## GaN(0001), with OH on three in four of the top Ga atoms and H2O on the rest, etch step *Ga + *OH + HF(g) → *Ga-F + H2O(g) (HF turning OH into H2O), 1.05 nm² cell
rev-vdW-DF2//r2SCAN+rVV10 results
remark: not checked against measurements; a higher saddle may lie on the way; the polar slab has an unscreened field; the saddle covers only a later part of the step; the surface is metastable, as it has a lower form
activation barrier (from the start of the path): 0.36 eV
transition-state energy (relative to the separated reactants): -0.56 eV
overall barrier (largest rise from any state to a later one, desorption included): 0.66 eV

## gaseous BCl2(OH2)⁻, in loosely held pieces, anion of: aquadichloroboron
ωB97M-V//ωB97X-D3(BJ) results
ground-state spin multiplicity: 1

## the gas-phase dissociative ionization e⁻ + BMe2(SiCl3) → BMe(SiCl3) + CH3⁺ + 2 e⁻
r2SCAN-D4//ωB97X-D3(BJ) results
remark: not checked against measurements
thermochemical threshold energy at 0 K: 14.19 eV

## polar orthorhombic (Pca21) HfO2 with La on 6.25% of the cation sites and compensating vacancies on 1.56% of the O sites, (001) film at +1% biaxial strain, one quasi-random Hf30La2O63 cell, single domain, axis 1 the long one and 3 along the polarization as counted from fluorite
r2SCAN results
remark: not checked against measurements
piezoelectric constant e33: -1.71 C/m²
piezoelectric constant e31: -2.68 C/m²
piezoelectric constant e32: -1.75 C/m²
piezoelectric constant e15: -0.63 C/m²
piezoelectric constant e24: 0.42 C/m²

## am-InGaZnO4, Ga atom (neighbours O at 1.90, 1.91, 1.91 and 2.01 Å; H at 1.73 Å; nearest metal Zn at 3.05 Å; 1.73 Å from the defect) at an O vacancy holding one H (charge +1; as H on metal; the missing O was bonded to 3 In and 1 Ga; nearest metals Ga at 1.9 Å, In at 2.2 Å, In at 2.4 Å, In at 2.6 Å and Ga at 3.6 Å)
LAK ΔSCF on r2SCAN geometries results
remark: not checked against measurements; a learned potential made the glass; without the cell's charged background, about 0.2 eV higher per unit of positive charge
core-level Ga 2p binding-energy shift (relative to its element's mean in the defect-free film): 0.51 eV

## OH-terminated amorphous SiO2 (4.1 OH nm⁻²), hexamethyldisilazane adsorbed, 1.45 nm² cell
transition-state theory on optB88-vdW//r2SCAN+rVV10 results
remark: not checked against measurements; one patch of a glass that a learned potential made; the reference surface relaxed to a lower form; the slab has a lower form
Arrhenius activation energy of molecular desorption (250 °C): 1.30 eV
log10 of the rate constant of molecular desorption in s⁻¹ (150 °C): 3.3
log10 of the rate constant of molecular desorption in s⁻¹ (250 °C): 6.3
log10 of the rate constant of molecular desorption in s⁻¹ (350 °C): 8.3
log10 of the rate constant of molecular desorption in s⁻¹ (450 °C): 9.7

## Si(100)-(2×1):H,NH2 (one of each per dimer, NH2 at the same end of every dimer in a row), band of the antisymmetric Si-N stretch of NH bonded to two Si (one mode per cell) at the reacting site after the step N-H* + SiMe3(NMe2) → N-SiMe3* + HNMe2, 1.2 nm² cell
rev-vdW-DF2 results
remark: the product may have lower forms
mean length of the stretching bonds: 1.743 Å

## organosilicate glass (SiCOH) with CH3/Si = 2/3 (Si27C18O45H54 model), reaction Si-CH3 + CH3OH → Si-OCH3 + CH4 of one molecule with one Si-CH3 bond, at one 1.83 Å bond picked as typical, with the attacked Si bonded to 3 O and 1 C, and the leaving C to 3 H and 1 Si at angles of 108°, 111° and 113° to the bond
r2SCAN+rVV10 results
remark: this method missed its lab check on reaction energies; the glass is a bond-switching model
free energy of reaction (each gas at 1 bar, with the by-product removed to the gas, 25 °C): -1.18 eV
free energy of reaction (each gas at 1 bar, with the by-product removed to the gas, 400 °C): -1.08 eV
free energy of reaction (each gas at 1 bar, with the by-product removed to the gas, 900 °C): -0.95 eV

## indium–antimony neutral-atom pair in isolation, lowest electronic state found, relative to the separate atoms
scalar-relativistic CCSD(T) results
remark: not checked against measurements
interaction energy (1.6 Å apart): 20.64 eV
interaction energy (1.8 Å apart): 8.307 eV
interaction energy (2 Å apart): 2.764 eV
interaction energy (2.2 Å apart): 0.390 eV
interaction energy (2.4 Å apart): -0.782 eV
interaction energy (2.6 Å apart): -1.222 eV

## β-gallium oxide, sulfur on the oxygen site, charge 0, on the O site with 3 Ga at 1.84 to 1.94 Å, atom: Ga with 3 O at 1.82 to 1.85 Å and 1 S at 2.18 Å, 2.2 Å from the defect
r2SCAN results
Bader charge of Ga (ground state): 1.77 e
change in the Bader charge of Ga (from the perfect crystal): -0.14 e

## beryllium-doped TiO2 anatase with interstitial hydrogen (1 Be in place of Ti and 2 H_int in 8 formula units), lowest arrangement found, stress-free, space group P1
r2SCAN+rVV10 results
remark: not checked against measurements
mean bond length of Ti: 1.936 Å
effective coordination number of Ti: 5.6
mean bond length of Be: 1.658 Å
effective coordination number of Be: 3.7
mean bond length of H: 0.980 Å
effective coordination number of H: 1

## the reaction AlH3F* → AlH2F* + H* on Al/Rh-terminated RhAl(110)
harmonic transition-state theory on r2SCAN+rVV10//rev-vdW-DF2 results
remark: the same calculation in rev-vdW-DF2 missed its lab check on barriers
log10 of the forward rate constant in s⁻¹ (200 °C): 12.6
log10 of the forward rate constant in s⁻¹ (300 °C): 12.7
log10 of the forward rate constant in s⁻¹ (400 °C): 12.8
log10 of the backward rate constant in s⁻¹ (300 °C, per site at unit coverages): 7.7

## surface reaction CH3C(CH)NH2_ads → CH3C(C)NH2_ads + H_ads on single-crystal Co(0001)
harmonic transition-state theory on RPBE//rev-vdW-DF2 results
log10 of the forward rate constant in s⁻¹ (200 °C): 8.5
log10 of the forward rate constant in s⁻¹ (300 °C): 9.4
log10 of the forward rate constant in s⁻¹ (400 °C): 10.0
log10 of the backward rate constant in s⁻¹ (300 °C, per site at unit coverages): 8.2

## the gas-phase dissociation InMe(NEt2)⁻ → InMe⁻ + NEt2
ωB97M-V//ωB97X-D3(BJ) results
remark: not checked against measurements
dissociation energy at 0 K: 2.53 eV

## beryllium–arsenic neutral-atom pair in isolation, lowest electronic state found, relative to the separate atoms
scalar-relativistic MP2 results
remark: not checked against measurements
interaction energy (0.35 Å apart): 773.9 eV
interaction energy (0.4 Å apart): 566.6 eV
interaction energy (0.45 Å apart): 418.8 eV
interaction energy (0.5 Å apart): 310.1 eV
interaction energy (0.6 Å apart): 174.4 eV
interaction energy (0.7 Å apart): 103.6 eV

## PtSi (platinum silicide) in Pnma, interstitial nitrogen
RPBE + defect scattering theory results
remark: not checked against measurements; the crystal distorts easily, so it may depend on the cell; a host atom left its site as it relaxed
residual resistivity in the dilute limit (averaged over directions): 39.8 μΩ cm per at.%

## cleavage reaction N2H4(a) → 2 NH2(a) on the NH-covered Mo(110) facet (12.5 NH per square nanometre), 1.12 nm² cell
optB88-vdW//rev-vdW-DF2 results
remark: the same calculation in rev-vdW-DF2 missed its lab check on clean surfaces' barriers; the barrier may be too high, as the path starts above the reactants' lowest state
activation barrier from the adsorbed reactant: 1.10 eV
reverse activation barrier from the separately adsorbed products: 3.47 eV
energy of the transition state relative to the gas-phase reactant: 0.33 eV
energy of the transition state less that on the clean surface, both relative to the gas: 1.80 eV

## CHC on Si-terminated t-MoSi2(112), 1.24 nm² cell
rev-vdW-DF2 results
remark: not checked against measurements; the surface itself rearranges
mean formation energy per adsorbate (0.8 per nm², against CH4(g) and H2(g)): 2.40 eV
mean formation energy per adsorbate (2.4 per nm², against CH4(g) and H2(g)): 2.57 eV
mean formation energy per adsorbate (4.8 per nm², against CH4(g) and H2(g)): 2.90 eV
mean formation energy per adsorbate (5.6 per nm², against CH4(g) and H2(g)): 2.92 eV
mean formation energy per adsorbate (7.3 per nm², against CH4(g) and H2(g)): 3.04 eV
mean formation energy per adsorbate (8.1 per nm², against CH4(g) and H2(g)): 3.10 eV

## Si3Ge (P-4m2) with Bi on 12.5% of the Ge sites (1.5×10²¹ cm⁻³), ordered alloy, periodic array of neutral dopants, at the undoped r2SCAN lattice, no spin-orbit coupling
LAK on r2SCAN geometries results
remark: the same calculation in HSE06 missed its lab check; the sampled k-points may miss some valleys
optical effective mass of the electrons: 0.457 m_e
unscreened plasma energy: 2.13 eV

## single interstitial Sb atom in a-Si2N2O, charge +2, Fermi level at mid-gap, mean over cells' lowest sites
DD-PBE0 on r2SCAN geometries results
remark: not checked against measurements; a learned potential made the glass; the guest binds to a flaw of the glass in some cells
solution energy (against a free Sb atom): 1.41 eV

## polar orthorhombic zirconia, manganese on the zirconium site, with the pure elements as reservoirs
rev-vdW-DF2 with HSE06 band edges results
remark: not checked against measurements
formation energy with Fermi level in mid gap: 6.10 eV
most stable charge with Fermi level in mid gap: -1 e

## α-alumina in R-3c, silicon on the aluminum site next to interstitial hydrogen, in its lowest form at each charge
DD-r2SCAN results
remark: not checked against measurements
lowest principal value of the elastic dipole (positive if it expands the crystal) (charge 0): -0.2 eV
middle principal value of the elastic dipole (positive if it expands the crystal) (charge 0): 7.3 eV
highest principal value of the elastic dipole (positive if it expands the crystal) (charge 0): 25.4 eV

## O vacancy with one H inside, in amorphous InZnO (cation ratio In:Zn = 1:5), mean over sites
DD-PBE0 + transition-state theory with r2SCAN prefactors results
remark: a learned potential made the glass; not checked against measurements
log10 of the lowest-barrier hop's rate per second (charge +1, H moves among the metals, at 100 °C): -3.6
log10 of the lowest-barrier hop's rate per second (charge +1, H moves among the metals, at 250 °C): 1.2
log10 of the lowest-barrier hop's rate per second (charge +1, H moves among the metals, at 400 °C): 3.9

## InAs (indium arsenide) in F-43m, in tension along [111], other stresses relaxed
RPBE results
remark: not checked against measurements
engineering tensile strain at the peak stress: 15 %